DFT results

At the rev-vdW-DF2 level, adsorbed SiCl2 on Ni/Si-terminated NiSi(111) (remark: this method missed its lab check) shows an adsorption energy ΔE_ads (exothermic negative) of -2.40 eV and a ΔE_f (vs. HCl(g), SiH4(g), H2(g)) of -2.60 eV.
According to PBE0-D3(BJ), the gas-phase reaction Hf(OH)4 → Hf(OH)3 + OH (remark: not checked against measurements) has a bond dissociation enthalpy, ΔH_298 of 521.2 kJ/mol and an entropy of reaction at 298 K and 1 bar of 128 J/(mol K).
At the DFT (PBEsol) level, the band of the rock of CH3 bonded to N (mixed with the symmetric N-C stretch of CH3 bonded to N; the 5th highest in wavenumber of 5 such; one mode per cell) at the reacting site after the step O-H* + SiMe2(NMe2)2 → O-SiMe(NMe2)2* + CH4 on hydroxylated α-cristobalite SiO2(101) (single silanols, 4.9 OH/nm²) (simulation cell of 1.6 nm²) (remark: such values missed their lab check in r2SCAN+rVV10; the product may have lower forms) shows a ν̃_harm of 997 1/cm.
According to r2SCAN on HSE06 geometries, the Ge_Al-H_i complex in α-Al2O3 (charge -1, spin 1/2, about C3 symmetry, nucleus: Ge with 1 H at 1.48 Å and 3 O at 1.95 Å, part of the defect and with the most spin) (remark: the isotropic part lacks core polarization) has an a_iso(⁷³Ge) of -1149 MHz and a b(⁷³Ge) (hyperfine tensor with A∥ = a + 2b) of -16.7 MHz.
At the r2SCAN-D4//ωB97X-D3(BJ) level, electron-induced heterolytic cleavage of gas-phase BiF into the Bi cation and the F anion (remark: not checked against measurements; an atom's spin-orbit lowering may be too small) shows a thermochemical threshold at 0 K of 8.18 eV.
At the RPBE//rev-vdW-DF2 level, the PF2O adsorbate on Rh(211) (remark: the same calculation in rev-vdW-DF2 missed its lab check) shows a formation energy with H2O(g), PH3(g), HF(g) and H2(g) as reference species of -1.90 eV.
At the ωB97X-D3(BJ) level, gaseous Hf(MeCp)2⁺ (doublet, cation of: bis(methylcyclopentadienyl)hafnium) shows a Hirshfeld charge of the hafnium atom of 0.68 e, a Hirshfeld charge on each methylcyclopentadienyl ligand of 0.16 e, a Hirshfeld spin density on Hf of 0.74 and a Hirshfeld spin population on each methylcyclopentadienyl ligand of 0.13.
At the LAK on r2SCAN geometries level, a Ga atom (bonded to 5 O; 3.73 Å from the defect) at an O vacancy holding one H (charge +1; as H on metal; the missing O was bonded to 1 In and 3 Zn; nearest metals Zn at 1.9 Å, Zn at 1.9 Å, Zn at 2.3 Å, In at 2.4 Å and Ga at 3.6 Å) in InGaZnO4 quenched into the amorphous state at 270 K ps⁻¹ (remark: such values missed their lab check; a learned potential made the glass; the sign means little, as η is near 1) shows a quadrupole interaction constant C_Q of the ⁷¹Ga nucleus of -17.7 MHz.
At the harmonic transition-state theory on r2SCAN+rVV10//rev-vdW-DF2 level, Mo(NH2)I* dissociation to Mo(NH2)* and I* on the Mo/N termination of β-Mo2N(001) (remark: the same calculation in rev-vdW-DF2 missed its lab check on barriers; the program warned about an electronic state) shows a log10 of the forward rate coefficient in s⁻¹ at 200 °C of 9.2, a log10 of the forward rate coefficient in s⁻¹ at 300 °C of 9.8 and a log10 of the forward rate coefficient in s⁻¹ at 400 °C of 10.2.
At the RPBE//rev-vdW-DF2 level, the reaction cymene* → cyclo[C(CH(CH3)2)CHCHC(CH2)CHCH]* + H* on Ru(0001) (cymene: p-cymene) shows a forward barrier E_a,fwd, referenced to the adsorbed reactant of 0.25 eV and an E_a,app (from the gas-phase reactant) of 0.13 eV.
According to DD-PBE0 on r2SCAN geometries, an extra Ru atom in amorphous SiO2 with one OH group per six Si (ε_F = E_g/2, referenced to the VBM) (remark: not checked against measurements; the glass is a bond-switching model; this method may prefer other sites) has a lowest-energy charge state of 1 e.
At the DD-PBE0 level, hydrogen interstitial (H_i) in amorphous In-Ga oxide with In:Ga = 3:1 (sample #6 (180 atoms), Fermi level at the CBM, relative to ½H2) (remark: a learned potential made the glass; not checked against measurements) shows a formation energy at the most stable site in charge state +1 of -0.68 eV and a formation energy at the most stable site in charge state -1 (hydride only at charge -1) of 0.61 eV.
According to transition-state theory on rev-vdW-DF2//r2SCAN+rVV10, the reaction Ge2H6(g) → GeH3* + GeH3* (dissociative adsorption; the two halves go to facing atoms of two dimer rows) at whichever two nearby dimer atoms give the lowest path (bare Si and bare Si) on clean Si(001)-(2×1) under −1.5% biaxial strain (surface supercell of 2.29 nm²) (remark: r2SCAN+rVV10 missed its lab check on barriers; a state with two lone dangling bonds may have a lower, spin-polarized form) has a log10 r (r in s⁻¹ per free site), from the gas phase at 1 Torr and 400 °C of 1.4, a log10 r (r in s⁻¹ per free site), from the gas phase at 1 Torr and 600 °C of 1.6, a log10 r (r in s⁻¹ per free site), from the gas phase at 1 Torr and 800 °C of 1.7, a log10 r (r in s⁻¹ per free site), from the gas phase at 1 Torr and 1000 °C of 1.8, a common logarithm of the rate constant in s⁻¹ for the adsorbed reactant to cross the barrier at 400 °C of 8.1 and a common logarithm of the rate constant in s⁻¹ for the adsorbed reactant to cross the barrier at 600 °C of 9.1.
According to PBEsol ΔSCF on r2SCAN+rVV10 geometries, a surface N atom (bonded to H and 2 Si; 0.3 Å below the adsorbate-free surface's top heavy atom) beside reacted HF (split into F (on Si) and H (on N)) on clean β-Si3N4(0001) surface (surface coverage 0.67 nm⁻²) (remark: its lab check passed, but had no case like this; the surface is metastable, as it has a lower form; other products may be lower) has a N 1s binding energy (referenced to the vacuum level of the adsorbate-free surface, calibrated to one measured line) of 403.74 eV and a nitrogen 1s core-electron binding energy shift (ΔCEBE) from the same level in the substrate of 0.93 eV.
According to r2SCAN+rVV10, wurtzite ZnO doped with 50% Mg on the cation sites ((0001) film with ε_xx = ε_yy = +2% in the film plane, one Zn24Mg24O48 SQS supercell, all dipoles reversed together via the layered hexagonal structure) (remark: not checked against measurements) has a polarization reversal barrier of 65.8 meV per formula unit and a ΔE between final and initial polarization states, E_final − E_initial, with dopants kept on their original sites of 0.0 meV per formula unit.
At the r2SCAN+rVV10//PBE0-D3(BJ) level, the gas-phase reaction CuO → Cu + O (remark: not checked against measurements) shows a ΔH_rxn at 298 K of 322.4 kJ/mol.
At the r2SCAN-D4//ωB97X-D3(BJ) level, the gas-phase reaction MoOF4 + SiCl(OSiH3)3 → Mo(OSi(OSiH3)3)ClF4 (second reactant: a molecular model of a chloride; surface modeled: silica) (remark: not checked against measurements) shows a heat of reaction ΔH at 298 K of -11.2 kJ/mol.
According to B2GP-PLYP-D3(BJ)//ωB97X-D3(BJ), gaseous Sb(SiH3)3 (name: tris(silyl)antimony) (remark: not checked against measurements) has a vertical ionization energy of 8.86 eV, an ionization energy (adiabatic) of 7.80 eV, an electron affinity (adiabatic) of 0.17 eV and a VDE of the anion of 1.41 eV.
According to hybrid DFT (HSE06), a Si vacancy near the interface of SiO2 on 4H-SiC(11-20) (4-fold C-coordinated site in 4H-SiC, 6.8 Å away from interface 2) (remark: one site in one model; the defect moves or rebonds away from this site; this method missed its lab check) has a C-13 isotropic hyperfine constant (A_iso) on the maximum-spin atom, charge state 0 of 62.1 MHz.
At the RPBE ΔSCF on r2SCAN+rVV10 geometries level, an N atom (in C8H21N2Si; bonded to H, C and Si, and to Ti of the surface; one of 2 alike) of reacted SiH2(NHtBu)2 (split into C8H21N2Si (on Si and Ti) and H (on Si)) on bare C54-TiSi2(001) (coverage 0.64 per nm²) (remark: its lab check passed, but had no case like this; the thin slab distorts; the surface is metastable, as it has a lower form; other products may be lower) shows a N 1s binding energy (referenced to the Fermi level, calibrated to one measured line) of 399.08 eV.
At the transition-state theory on CCSD(T)//PBE0-D3(BJ) level, the gas-phase reaction BEt3 + H2O → BEt2(OH) + C2H6 (remark: not checked against measurements; the barrier from the reactants' complex may be much higher) shows a log10 of the pseudo-first-order rate constant in s⁻¹ at 100 Pa of co-reactant and 200 °C of -8.0, a log10 of the pseudo-first-order rate constant in s⁻¹ at 100 Pa of co-reactant and 300 °C of -6.2 and a log10 of the pseudo-first-order rate constant in s⁻¹ at 100 Pa of co-reactant and 400 °C of -4.9.
At the RPBE on rescaled r2SCAN geometries level, an unsupported (100) film with a thickness of 0.67 nm, made of tetragonal NbP in No. 109 (4 ML, T = 300 K, I ∥ [001]) (remark: not checked against measurements) shows a Sharvin conductance per unit width of 2.38 G₀/nm, a specific ballistic conductance G_b/A of 0.274 ×10¹⁵ S/m², a ballistic conductance per unit area relative to bulk of 10.4 and a bulk-normalized conductivity (CRTA, same τ as bulk) of 8.47.
At the RPBE//rev-vdW-DF2 level, SiH2SiH2 adsorbed at the Si-terminated (011) face of MnP-structured RhSi, with axes b < a < c (remark: the same calculation in rev-vdW-DF2 missed its lab check; some starts fell apart, so it may be short-lived) shows a formation energy with SiH4(g) and H2(g) as reference states of -0.72 eV.
At the B3LYP-D4/C-PCM with no outer waters level, [RuF2(OH)2(H2O)2]⁻(aq) (octahedral, spin multiplicity 2) shows a d(O–H) of the most positively charged hydrogen of 0.973 Å, a zero-point vibrational energy (ZPVE) of 210.1 kJ/mol and a ligancy of Ru of 6.
At the ωB97X-D3(BJ) level, gaseous ScI2(OH)⁻ (doublet, anion of: hydroxodiiodoscandium) shows a Hirshfeld charge of the scandium atom of 0.15 e, a net charge on each I atom from Hirshfeld population analysis of -0.41 e, a net Hirshfeld charge of the hydroxide ligand of -0.33 e, a Hirshfeld spin density on Sc of 0.94, an integrated spin density on each I atom (Hirshfeld partitioning) of 0.02 and a Hirshfeld spin population on the hydroxo ligand of 0.01.
According to HSE06 + Boltzmann transport with a constant mean free path, Li3Tl in Fm-3m (r2SCAN structure) (remark: the same calculation in r2SCAN missed its lab check) has a normal Hall coefficient at 295 K (low field, negative for n-type conduction) of 0.623 ×10⁻¹⁰ m³/C.
At the hybrid DFT (HSE06) level, oxygen vacancy in 3:1:1 amorphous In-Ga-Zn oxide (In:Ga:Zn cation ratio) (averaged across samples) (remark: a learned potential made the glass; not checked against measurements; the RPA puts such levels lower in energy; some of its traps are shallow in r2SCAN, and may ionise in a larger cell) shows a +2/0 transition level depth below the conduction band edge, from the global-minimum site of each charge state of -0.43 eV.
According to r2SCAN+rVV10, Sn atom occupying the N lattice site of a freestanding h-BN single layer (remark: the conduction band edge is a weakly bound state; such values missed their lab check) has a (+/0) CTL below the CBM of 4.46 eV and a (0/−) CTL below the CBM of 2.06 eV.
According to transition-state theory on rev-vdW-DF2//r2SCAN+rVV10, the reaction Ru(tmm)(CO)3 → Ru(tmm)(CO)2* + CO* (Ru(tmm)(CO)3 = tricarbonyl(trimethylenemethane)ruthenium) at a full inhibitor layer of 3-hexyne (bound by hexyne → C6H9* + ½ H2; 2.8 per nm²) on bare TiN(100) (1.78 nm² cell, gas at 10 Pa) (remark: not checked against measurements; from a constrained structure, not a true saddle; its electronic state is in doubt; with estimated vibrations) has an Arrhenius activation energy E_a with the adsorbed state as initial state, T = 250 °C of 1.87 eV, a base-10 logarithm of the unimolecular rate constant from the adsorbed state in s⁻¹ at 250 °C of -4.9, a lg(k_rev/s⁻¹), T = 250 °C of 4.0 and a log10(forward TOF / s⁻¹) at 250 °C, without the back reaction of -16.2.
At the harmonic transition-state theory on r2SCAN+rVV10//rev-vdW-DF2 level, the reaction Si3H8* + Cl* → SiH3SiH2SiH2* + HCl* on Si-terminated ZrSi2(021) (axes c < a < b) (remark: the same calculation in rev-vdW-DF2 missed its lab check on barriers; probably too high; only an estimate, as no saddle converged; further bonds break past the saddle) shows a log10 of the reverse rate constant in s⁻¹ at 300 °C, per site at unit coverages of 12.4.
At the DFT (r2SCAN) level, vacancy-mediated nickel diffusion on the magnesium sublattice in MgO (path: the lowest for long-range travel, charge -2) (remark: a rival form or path lies close; the supercell may bias an open shell's anisotropy; not checked against measurements) shows a rate of change of the diffusion barrier with equibiaxial tensile strain in the (001) plane, lowest value over orientations of -148 meV/%, a highest slope of migration energy vs. tensile biaxial strain in the (001) plane among hop orientations of -39 meV/%, a min. dE_m/dε over orientations (uniaxial stress ∥ [110], tensile ε > 0) of -140 meV/% and a max. dE_m/dε over orientations (uniaxial stress ∥ [110], tensile ε > 0) of -1 meV/%.
At the harmonic transition-state theory on rev-vdW-DF2 level, the reaction Ir(chd)* → Ir(cyclo[CH2CHCHCHCHCH])* + H* on Ir(211) (chd: 1,3-cyclohexadiene) (remark: this method missed its lab check on barriers; the barrier may be far too high, as the path may not begin at the reactant's lowest pose) shows a log10 of the forward rate coefficient in s⁻¹ at 200 °C of 6.3, a log10 of the forward rate coefficient in s⁻¹ at 300 °C of 7.5, a log10 of the forward rate coefficient in s⁻¹ at 400 °C of 8.4 and a log10 of the reverse rate constant in s⁻¹ at 300 °C, per site at unit coverages of 1.5.